Crystal  Space group  System  Method  Remark  Result
Cd3Mg2SeTe4  I4mm  -  hybrid DFT (HSE06)  doubtful: the average over energy may be far from the value at the Fermi level itself, and can even change the other way  density of states within about 0.2 eV of the Fermi level 0.159 states/eV per atom
Ta2AlC MAX phase  P63/mmc  -  N12  -  density of states within about 0.2 eV of the Fermi level 0.350 states/eV per atom
VSn2  I4/mcm  -  DFT-PBEsol  -  density of states within about 0.2 eV of the Fermi level 0.746 states/eV per atom; energy relative to the P6422 structure -174.5 meV/atom
D1a Ni4W  -  -  r²SCAN+rVV10  -  density of states within about 0.2 eV of the Fermi level 0.880 states/eV per atom
Nb5Ir4Pd  P4/mmm  +2% uniaxial strain along [001]  MS0  -  density of states within about 0.2 eV of the Fermi level 0.820 states/eV per atom
Ca2ZnSb2  C2/m  -  DFT-PBEsol  -  density of states within about 0.2 eV of the Fermi level 0.176 states/eV per atom
PdNi2Sn  P4/mmm  -  DFT (LDA)  -  density of states within about 0.2 eV of the Fermi level 0.593 states/eV per atom; mean Fermi velocity 1.657 10⁵ m/s
InSe  I4/mmm  -  AM05  -  density of states within about 0.2 eV of the Fermi level 0.143 states/eV per atom
MnFeNi2  Pmmm  +1.5% uniaxial strain along [001]  DFT-PBEsol  not the ground state  density of states within about 0.2 eV of the Fermi level 1.252 states/eV per atom; mean Fermi velocity 2.270 10⁵ m/s; spin polarisation near the Fermi level 38.01 %; largest spin moment on one atom 2.322 μB; energy relative to the unstrained cell 2.548 meV/atom
CsCl-type PbS  -  -  PBEsol+D3  -  density of states within about 0.2 eV of the Fermi level 0.365 states/eV per atom; mean Fermi velocity 5.452 10⁵ m/s
Co3Rh  P-6m2  -  DFT-PBEsol  doubtful: the average over energy may be far from the value at the Fermi level itself, and can even change the other way  density of states within about 0.2 eV of the Fermi level 1.119 states/eV per atom
Cu4NbHf3  P4/mmm  -  WC  -  density of states within about 0.2 eV of the Fermi level 1.110 states/eV per atom; spin polarisation near the Fermi level 1.78 %
PtVSr2O6  Fm-3m  -  DFT (r2SCAN)  doubtful  density of states within about 0.2 eV of the Fermi level 0.450 states/eV per atom
CuPd5  P4/mmm  -  DFT (r2SCAN)  -  density of states within about 0.2 eV of the Fermi level 1.704 states/eV per atom; shear modulus (Hill average) 45.54 GPa; Young's modulus (Hill average) 126.2 GPa; elastic constant C11 263.3 GPa; elastic constant C12 121.0 GPa; elastic constant C13 169.2 GPa
Au3Lu2Y  P4/mmm  -  optB88-vdW  -  density of states within about 0.2 eV of the Fermi level 0.493 states/eV per atom
MoTa5Si4  P4/m  -  optPBE-vdW  -  density of states within about 0.2 eV of the Fermi level 0.586 states/eV per atom
Ga3Rh4Sc  Pmmm  -  WC  -  density of states within about 0.2 eV of the Fermi level 0.314 states/eV per atom
ZnAsP  C2  -  hybrid DFT (HSE06)  doubtful  density of states within about 0.2 eV of the Fermi level 0.151 states/eV per atom
SbTe3  Cmcm  -  rVV10  -  density of states within about 0.2 eV of the Fermi level 0.546 states/eV per atom
Ni7W  P-6m2  -1.5% axial strain in the [1-100] direction  DFT (r2SCAN)  -  density of states within about 0.2 eV of the Fermi level 0.911 states/eV per atom; energy relative to the unstrained cell 2.228 meV/atom; uniaxial stress, positive in tension -4.178 GPa
CdMg2H6  Fm-3m  at the lattice parameters of Mg2FeH6  DFT (LDA)  -  density of states within about 0.2 eV of the Fermi level 0.161 states/eV per atom
Cu4ZrCd  F-43m  -  mBEEF  -  density of states within about 0.2 eV of the Fermi level 0.200 states/eV per atom
Ni2SrO3  Cmmm  -  BEEF-vdW  -  density of states within about 0.2 eV of the Fermi level 0.676 states/eV per atom; spin polarisation near the Fermi level -44.62 %; largest spin moment on one atom 0.359 μB
AlRu7  I4/mmm  -  DFT (r2SCAN)  -  density of states within about 0.2 eV of the Fermi level 1.069 states/eV per atom
YPd2Sn2  I4/mmm  on the lattice of YPd2Ge2  DFT (LDA)  -  density of states within about 0.2 eV of the Fermi level 0.431 states/eV per atom
ordered Mg0.8Hg0.2Te  R-3m  -  vdW-DF3-opt1  -  density of states within about 0.2 eV of the Fermi level 0.261 states/eV per atom
Rh5Mn  P-3m1  -  rVV10  -  density of states within about 0.2 eV of the Fermi level 1.436 states/eV per atom; spin polarisation near the Fermi level 2.20 %; largest spin moment on one atom 1.814 μB
Ru2La2MgLiSi4  C222  (001) biaxial strain, ε = +1.5%  DFT-PBEsol  -  density of states within about 0.2 eV of the Fermi level 0.773 states/eV per atom; energy relative to the unstrained cell 4.706 meV/atom; mean in-plane stress, positive in tension 2.765 GPa
InAg4Ba2Si3  P-4m2  -  LAK  -  density of states within about 0.2 eV of the Fermi level 0.495 states/eV per atom
Sb4AlP5  I-4m2  -  DFT (LDA)  -  density of states within about 0.2 eV of the Fermi level 0.355 states/eV per atom
Ir2Nb  C2/m  at the lattice parameters of CrIr2  BEEF-vdW  -  density of states within about 0.2 eV of the Fermi level 0.867 states/eV per atom
ScHgIn2  P4/mmm  -  vdW-DF  -  density of states within about 0.2 eV of the Fermi level 0.385 states/eV per atom; mean Fermi velocity 7.349 10⁵ m/s